{"formula": "subsurface interstitial H under the Si-terminated hexagonal MoSi2(10-11) surface", "case": "the most weakly bound atom of an adsorbed layer of 9.8 H atoms/nm² (7 per cell), with the others left on the surface, most stable site up to 2.15 Å deep", "xc": "RPBE on rescaled rev-vdW-DF2 geometries", "remark": "the same calculation in rev-vdW-DF2 missed its lab check on pure metals", "energy relative to the H adatom [eV]": 1.15}
{"formula": "beta-Ga2O3", "sg": "C2/m", "case": "N on O's site next to a vacancy of Ga, on the Ga site with 4 O neighbours at a mean 1.84 Å and the O site with 3 Ga neighbours at a mean 1.87 Å, net spin 1 μB at charge -1 and 0 μB at charge -2, in a metastable form at charge -1", "xc": "HISS", "remark": "one charge is never the lowest (negative U); the host also self-traps holes; such values missed their lab check", "emission FWHM at 0 K for hole capture in charge state -2 [eV]": 0.55}
{"formula": "elementary step CH2* → CH* + H* on IrAl(110) (Al/Ir termination, Al(CH3) precoverage 5.9 nm⁻²)", "case": "1.02 nm² cell", "xc": "r2SCAN+rVV10//rev-vdW-DF2", "remark": "the same calculation in rev-vdW-DF2 missed its lab check on clean surfaces' barriers; the layer rearranges into a higher form than its reference, and a lower one may exist", "forward activation barrier from the adsorbed reactant [eV]": 0.68, "transition-state destabilisation relative to the clean surface, both energies referenced to the gas (positive = less stable) [eV]": 0.88}
{"formula": "orthorhombic SrBi2Ta2O9", "sg": "#36", "case": "phosphorus-for-oxygen substitution (P_O), on the 8b site with 1 Ta neighbours at a mean 1.89 Å, with the pure elements as reservoirs", "xc": "r2SCAN with HSE06 band edges", "remark": "an unsure finite-size correction; not checked against measurements", "formation energy with the Fermi level at midgap [eV]": -4.16, "most stable charge state with the Fermi level at midgap [e]": 7}
{"formula": "hydroxylated α-cristobalite SiO2(101) (single silanols, 4.9 OH/nm²)", "case": "gain peak (mostly the B-O stretch of O bonded to B and Hf) in the infrared difference spectrum (after less before, reacting groups only, field normal to the surface, 20 cm-1 line width) of the step B-O-H* + Hf(NMe2)4 → B-O-Hf(NMe2)3* + HNMe2 (earlier: BCl3 binds at O-H and loses Cl as HCl, then H2O replaces the grafted group's Cl with OH, releasing HCl (twice)), 1.6 nm² cell", "xc": "r2SCAN+rVV10", "remark": "not checked against measurements; the product may have lower forms", "IR intensity gain per cell, expressed as a single line of equal peak height [km/mol]": 160}
{"formula": "amorphous GaZnO_x (Ga/Zn = 1/1)", "case": "O atom (bonded to 2 Ga and 1 Zn; 3.79 Å from the defect) at an O vacancy (charge +2; the missing O was bonded to 2 Ga and 1 Zn; nearest metals Ga at 2.0 Å, Ga at 2.4 Å, Zn at 2.7 Å, Ga at 3.5 Å and Ga at 3.7 Å)", "xc": "LAK on r2SCAN geometries", "remark": "such values missed their lab check; a learned potential made the glass", "¹⁷O C_Q [MHz]": 6.32}
{"formula": "hexagonal La2O3", "sg": "P-3m1", "case": "B migration by the interstitial mechanism, path: the lowest for long-range travel within one plane, charge -1", "xc": "r2SCAN", "remark": "a change of spin could lower the barrier; a rival form or path lies close; the supercell may bias an open shell's anisotropy; not checked against measurements", "rate of change of the diffusion barrier with equibiaxial tensile strain in the (001) plane [meV/%]": -4, "min. dE_m/dε over orientations (uniaxial stress ∥ [100], tensile ε > 0) [meV/%]": -54, "(∂E_m/∂ε)_max over orientations, uniaxial stress along [100], tension positive [meV/%]": 52}
{"formula": "reaction RuCp2* → Ru(cyclo[CCHCHCHCH])(Cp)* + H* on Ru(10-15) precovered with 1.8 (Cp) per nm²", "case": "1.69 nm² cell", "xc": "RPBE//rev-vdW-DF2", "transition-state energy referenced to the vapor-phase reactant [eV]": 1.04}
{"formula": "In-Ga-Zn oxide (amorphous, 5:1:6 metal atomic ratio)", "case": "In atom (bonded to 4 O; 3.92 Å from the defect) at an O vacancy with one H 2.7 Å away (charge -1; as H on metal; the missing O was bonded to 1 In, 1 Ga and 1 Zn; the metals nearest to the vacant site are Ga at 1.6 Å, Zn at 1.7 Å, In at 2.3 Å, Zn at 3.2 Å and Zn at 3.7 Å)", "xc": "r2SCAN", "remark": "such values missed their lab check, which had only other elements; a learned potential made the glass; it may ionize in a larger cell; metals trap two of the electrons, and in HSE06 such forms are almost never as stable as charge +1; the sign means little, as η is near 1", "C_Q(¹¹⁵In) [MHz]": 262, "electric field gradient asymmetry parameter": 0.95}
{"formula": "Si(111), with one F on each top Si atom, after adsorbing 1.7 F per nm²", "case": "reaction HF(g) → F(surface) + 1/2 H2(g), 1.15 nm² cell", "xc": "RPBE//r2SCAN+rVV10", "remark": "r2SCAN+rVV10 missed its lab check on metals; a rebuilt layer, which a real surface needn't reach", "mean energy of reaction for building up this coverage from zero [eV]": -0.14}
{"formula": "aqueous cleavage of the Si-O bond of Si(CH3)2-O in the ring Si(CH3)2O(SiH2O)3 (a cluster model of a low-k organosilicate) by F⁻", "case": "3 further explicit waters, etchant at 1 mol/L, associative path", "xc": "PBE0-D3(BJ)/SMD//B3LYP-D4", "remark": "this method missed its lab check", "ΔG of the reactant complex vs. separated reactants (25 °C) [kJ/mol]": 40.4, "activation free energy from the separated reactants to the first transition state (Si–F bond formation) at 25 °C [kJ/mol]": 71.1, "G_rel of the intermediate (adduct, 25 °C, separated reactants as reference) [kJ/mol]": 70.0, "G(TS2) − G(separated reactants) for the Si–O bond-breaking step at 25 °C [kJ/mol]": 85.7, "Gibbs energy ΔG of the post-reactive complex relative to the reactants at infinite separation (25 °C) [kJ/mol]": 54.5}
{"formula": "bare TiN(100)", "case": "ordered monolayer of the alkyne C20H38 (R-C≡CH → RCC* + ½ H2, R = octadecyl), 3.2 molecules per nm², 2 per cell", "xc": "r2SCAN+rVV10 on rev-vdW-DF2 geometries", "remark": "not checked against measurements", "SAM formation energy per molecule vs the unfunctionalized surface and gas-phase precursor (negative if exothermic) [eV]": -2.03, "bare-surface work function Φ_0 [eV]": 2.79}
{"formula": "NaCl-type MgO supercell (16 f.u.) with 2 Ti and 4 Li substituting for Mg", "case": "lowest arrangement found, stress-free, space group C2/m", "xc": "PBEsol", "remark": "not checked against measurements", "minimum Γ-point optical phonon wavenumber (32-atom cell, without LO/TO splitting) [cm^-1]": 181, "frequency of the highest zone-center optical mode (32 atoms per cell, no LO/TO splitting) [cm^-1]": 692}
{"formula": "In-Ga-Zn oxide (amorphous, 1:3:2 metal atomic ratio)", "case": "O atom (neighbours Ga at 1.81 Å (which has 4 O), Ga at 1.82 Å (4 O)), defect-free, quenched sample 5, 1 eV broadening, energy scale calibrated to ZnO's measured peak", "xc": "r2SCAN with a full core hole", "remark": "not checked against measurements; a learned potential made the glass", "O K-edge absorption cross section at the 1st of 3 peaks [Mb]": 0.97, "O K-edge XAS intensity at the top of peak 2 of 3 (as a cross section) [Mb]": 0.41, "σ_peak (O K-edge XAS, peak 3 of 3) [Mb]": 0.39}
{"formula": "(Al, Mo)-codoped t-HfO2 (P42/nmc) with dopants on 12.5% and 6.25% of cation sites, respectively", "case": "stress-free, one quasi-random Hf26Al4Mo2O64 cell", "xc": "HSE06", "remark": "not checked against measurements; the tetragonal cell is distorted, and is tetragonal only on average", "one third of the trace of the optical dielectric tensor": 4.39}
{"formula": "the reaction 1/2 [CoCl2]2(g) + SiH4(g) → Co(s) + SiCl2(g) + 2 H2(g)", "xc": "optB88-vdW//rev-vdW-DF2", "remark": "this method missed its lab check, putting depositions too far uphill", "reaction energy from total electronic energies [eV]": -0.79, "thermodynamic driving force as ΔG of reaction at 200 °C, each gas at 1 bar [eV]": -1.65, "thermodynamic driving force as ΔG of reaction at 300 °C, each gas at 1 bar [eV]": -1.81, "thermodynamic driving force as ΔG of reaction at 400 °C, each gas at 1 bar [eV]": -1.98}
{"formula": "Mo3Si", "sg": "#223", "case": "chromium diffusion by exchange with a vacancy, on Mo's site, paired with a vacancy of Mo, rich limits set by the pure elements or spontaneous vacancies, ignoring other compounds", "xc": "PBEsol on r2SCAN geometries", "remark": "the same calculation in r2SCAN missed its lab check; diffusion in real samples may be far faster", "activation energy for diffusion including vacancy formation in the molybdenum-rich limit [eV]": 5.02, "activation energy for diffusion including vacancy formation in the silicon-rich limit [eV]": 4.53}
{"formula": "amorphous In-Zn oxide (In:Zn = 1:2)", "case": "Zn atom (bonded to 4 O; 3.62 Å from the defect) at an O vacancy (charge 0; the missing O was bonded to 1 In and 2 Zn; nearest metals Zn at 1.6 Å, Zn at 1.6 Å, In at 1.9 Å, Zn at 3.3 Å and Zn at 3.4 Å)", "xc": "HSE06 on r2SCAN geometries", "remark": "such values missed their lab check; a learned potential made the glass", "electric quadrupole interaction constant C_Q(⁶⁷Zn) [MHz]": 16.6}
{"formula": "bare GaN(10-10)", "case": "ordered monolayer of the thiol C11H25NS (R-SH → RS* + H*, R = 11-aminoundecyl, H* on a surface anion), 2.43 molecules per nm², 2 per cell", "xc": "rev-vdW-DF2", "remark": "not checked against measurements", "SAM formation energy per molecule vs the unfunctionalized surface and gas-phase precursor (negative if exothermic) [eV]": -3.57, "grafting energy per unit area from the vapour onto the ungrafted surface (negative = favourable) [eV/nm²]": -8.7}
{"formula": "single In atom adsorbed on the pristine β-Mo2N(001) surface", "case": "unreacted with the surface", "xc": "r2SCAN+rVV10", "remark": "this method missed its lab check; the slab's magnetism may be an artefact", "binding energy relative to the free atom (positive = bound) [eV]": 3.14}
{"formula": "oxygen vacancy in amorphous mixed In–Si oxide, metal ratio In:Si = 5:1", "case": "mean over sites", "xc": "DD-PBE0", "remark": "a learned potential made the glass; not checked against measurements", "lowest single-hop vacancy migration barrier, charge +2 [eV]": 0.72}
{"formula": "saddle point for the gas-phase WH2(O)Cl2 + SiH4 → WH3(O)Cl + SiH3Cl ligand-exchange reaction", "case": "singlet path", "xc": "ωB97X-V", "modulus of the imaginary frequency ω‡ [cm^-1]": 293, "r_W–Si (extra reactant–reactant bond) [Å]": 3.07, "MBO(W–Si) for the additional bond between reactants 1 and 2": 0.22, "overall charge on the first reactant's atoms by Hirshfeld (stockholder) partitioning [e]": -0.08}
{"formula": "bare GaAs(110) surface", "case": "reaction N2H4 → NHNH2* + H* (dissociative adsorption), 1.35 nm² cell", "xc": "transition-state theory on RPBE//r2SCAN+rVV10", "remark": "r2SCAN+rVV10 missed its lab check on barriers", "log10 of the reaction rate per free site in s⁻¹ from the gas at 1 Torr and 300 °C": -9.8, "log10 of the reaction rate per free site in s⁻¹ from the gas at 1 Torr and 400 °C": -8.2, "log10 of the rate constant in s⁻¹ from the adsorbed state at 100 °C": -12.4, "log10 of the rate constant in s⁻¹ from the adsorbed state at 200 °C": -7.3, "log10 of the rate constant in s⁻¹ from the adsorbed state at 300 °C": -3.9, "log10 of the rate constant in s⁻¹ from the adsorbed state at 400 °C": -1.6}
{"formula": "β-ZrF4(100) with one added ZrF4 unit", "case": "reaction Zr* + F* + HI(g) → ZrI* + HF(g) at the added Zr atom (originally bonded to 6 F), 1.54 nm² cell", "xc": "r2SCAN+rVV10", "remark": "not checked against measurements", "ligand uptake energy (negative = exothermic) [eV]": 0.39}
{"formula": "the reaction SiCH3* → CH3* + Si* on Ni-terminated δ-Ni2Si(100) (axes b < a < c) precovered with 13.4 Si per nm²", "case": "1.05 nm² cell", "xc": "harmonic transition-state theory on r2SCAN+rVV10//rev-vdW-DF2", "remark": "the same calculation in rev-vdW-DF2 missed its lab check on clean surfaces' barriers; the surface itself rearranges", "decadic logarithm of the forward rate coefficient in s⁻¹ at 200 °C": -2.7, "decadic logarithm of the forward rate coefficient in s⁻¹ at 300 °C": 0.0, "decadic logarithm of the forward rate coefficient in s⁻¹ at 400 °C": 1.9, "log10(k_rev/s⁻¹) at 300 °C, per site at unit coverages": -6.3}
{"formula": "BN", "sg": "F-43m", "case": "recoiling N atom, bonded to 4 B, 184-atom cell at 0 K, kicked along [0.17 -1 0.01], 48° from pointing at a bonded neighbour, on a line that passes 0.6 Å from the N atom 3.6 Å ahead, one trajectory after a recoil of 29.7 eV", "xc": "r2SCAN", "remark": "not checked against measurements", "max. PE over trajectory frames (perfect lattice taken as zero) [eV]": 25.92}
{"formula": "amorphous HfO2 on amorphous InGa3Zn2O8", "case": "O atom (bonded to 3 Hf at 2.09 to 2.34 Å and 1 In at 2.38 Å; 2.5 Å from the defect's centre; 0.5 Å into the amorphous HfO2 from the interface) at an O vacancy (charge +2; 2.0 Å into the amorphous HfO2 from the interface) in a stack", "xc": "HSE06 ΔSCF", "remark": "atoms' shifts narrowly missed their lab check; one small model of the interface", "O 1s core-electron binding energy shift (ΔCEBE), zeroed at the interior average of the amorphous HfO2 film without the defect [eV]": 1.45}
{"formula": "rhombohedral BaTiO3", "case": "gold-for-barium substitution (Au_Ba)", "xc": "r2SCAN", "nearest-neighbour Au–O distance, charge state +3 [Å]": 1.97, "off-center displacement of Au (charge state +3) [Å]": 0.96, "nearest-neighbour Au–O distance, charge state +2 [Å]": 2.09, "off-center displacement of Au (charge state +2) [Å]": 0.92, "nearest-neighbour Au–O distance, charge state +1 [Å]": 2.02, "off-center displacement of Au (charge state +1) [Å]": 1.38}
{"formula": "Si0.5Ge0.5(100)(2×1) with two H per dimer (one on each atom)", "case": "etch step (*Si)GeH3 + *Ge-H → *Si + *Ge + GeH4(g) (GeH4 leaving, with a neighbour's H; once the site has reacted with 2 H2), at the Ge that starts bonded to H at 1.53, H at 1.53, H at 1.54 and Si at 2.40 Å, whose 2.40 Å bond breaks, 1.22 nm² cell", "xc": "HSE06-D3(BJ)//r2SCAN+rVV10", "remark": "r2SCAN+rVV10 missed its lab check on desorption; may include the relief of strain in an etched pit; one random arrangement of the alloy", "reaction energy to separated products [eV]": 1.65, "E_des of the gaseous product [eV]": 0.39}
{"formula": "OH/NH-terminated β-Si3N4(0001) (6.0 and 6.0 nm⁻², respectively)", "case": "ordered monolayer of the silanetriol C11H27NO3Si (O-H* + R-Si(OH)3 → O-Si(OH)2R* + H2O, R = 11-aminoundecyl), 4 molecules per nm², 2 per cell", "xc": "rev-vdW-DF2", "remark": "this kind of calculation missed its lab check; such tilts were far too large; the silanes aren't cross-linked", "mean tilt angle θ of the tails relative to the surface normal [degrees]": 43.5}
{"formula": "amorphous TiO2", "case": "one triplet O2 molecule", "xc": "transition-state theory on r2SCAN on r2SCAN+rVV10 geometries", "remark": "not checked against measurements; a learned potential made the glass; the search can miss sites where the gas takes an electron or reacts; uncertain by an order of magnitude or more; a real film may be far more permeable; in some cells what the saddle joins is unconfirmed, or the gas is partly an ion, which semilocal DFT favours, or some of the gas's spin passes to the glass, or the barrier is only a lower bound for its path, or a lower path may be missing, or the top is approximate, as no saddle converged", "5-cell median of log₁₀ permeability at 25 °C in the dilute limit, with permeability in mol·m/(m²·s·Pa)": -76.0, "5-cell median of log₁₀ permeability at 200 °C in the dilute limit, with permeability in mol·m/(m²·s·Pa)": -53.7, "5-cell median of log₁₀ permeability at 400 °C in the dilute limit, with permeability in mol·m/(m²·s·Pa)": -42.3}
{"formula": "N diffusion along the coincidence interface of Rh(111) with TiN(001)", "case": "matched at 16:11 surface cells, rotated by 4.3°, TiN strained by 2.4% and -0.8%", "xc": "RPBE", "remark": "the same calculation in r2SCAN missed its lab check; an idealized interface", "nitrogen interstitial migration energy in the [-101] direction [eV]": 1.10, "nitrogen interstitial migration energy in the [1-21] direction [eV]": 1.10}